Simulation summary

| formula | case | functional | remark | quadrupole coupling C_Q of ¹⁷O [MHz] | field-gradient asymmetry η |
|---|---|---|---|---|---|
| InGaZnO4 in the amorphous state | O atom (bonded to 1 In, 1 Ga and 1 Zn; 2.75 Å from the defect) at an O vacancy holding one H (charge +1; as H on metal; the missing O was bonded to 3 In and 1 Zn; nearest metals Zn at 1.9 Å, In at 2.0 Å, In at 2.4 Å, In at 2.4 Å and Ga at 3.5 Å) | r2SCAN meta-GGA | such values missed their lab check; a learned potential made the glass | 4.31 | 0.61 |